Calculated properties

According to PET-OMAD-S (machine-learned potential), the (110) surface of B2 HfRu [Pm-3m] (11.3 Å film) has a specific surface energy of 2.34 J/m².
According to PBEsol, WSiC2 [P63mc] has an electronic DOS in a window of about ±0.2 eV centered on the Fermi energy of 0.360 states/eV per atom.
At the PBE level, a neutral Ge-on-Ga antisite (6-fold site) in GaAlGeO5 [Pc] (32-atom cell, from the pure elements) shows a formation energy of 2.32 eV.
At the PBEsol level, a 2D sheet of In6Ga2Se3S5 shows a ⟨dNN⟩ of 2.472 Å, a thickness d from the bottommost to the topmost atom of 5.312 Å, a lattice constant a of 7.658 Å, a unit-cell parameter b of 13.26 Å, a mean separation ⟨d⟩ between selenium and its 3 closest neighbors of 2.565 Å and a mean separation ⟨d⟩ between sulfur and its 3 closest neighbors of 2.492 Å.
At the PBE0 level, a (11-20) slab of MgInAlO4 [R3m] (6.6 Å thin film) shows an ionization energy of 7.22 eV.
At the r2SCAN level, the (100) surface of KAg2AsO4 [I-42m] (8.8 Å film) shows an electron affinity (EA) of 4.40 eV.
According to PBEsol, a (11-20) slab of Al3NPAs [P3m1] (5.5 Å thin film) has an ionization energy of 5.24 eV.
At the r2SCAN level, a (010) slab of In3Ga2P3As2 [Imm2] (6.1 Å thin film) (remark: doubtful: it includes the strain energy of another functional's geometry) shows a specific surface energy of 0.75 J/m².
Experimentally, bulk SrSe (NaCl type, Fm-3m) has a band gap of 3.81 eV (single crystal, 2 K, indirect, X conduction band to Gamma valence band). According to HSE06@PBE, a (110) slab of rock-salt SrSe (15.4 Å thin film) has a calculated energy band gap of 2.75 eV.
At the SCAN level, a 2D sheet of Sb4Se3Te3 (remark: doubtful) shows an ionization energy of 5.07 eV.
At the PET-MAD-S 1.6 (machine-learned potential) level, the (100) surface of LuZrAu4 [C2/m] (13.3 Å film) shows a specific surface energy of 1.45 J/m².
At the PBEsol level, VFeSb [F-43m] shows a ΔEf of -0.28 eV atom⁻¹.